Simulation summary

With DFT-r2SCAN, we obtain for Ca3MgPd3 (Cmcm) a single-crystal elastic constant C11 of 87.7 GPa, a single-crystal elastic constant C12 of 43.5 GPa, a single-crystal elastic constant C13 of 43.9 GPa, a single-crystal elastic constant C22 of 77.0 GPa, a single-crystal elastic constant C23 of 42.3 GPa and a single-crystal elastic constant C33 of 84.1 GPa.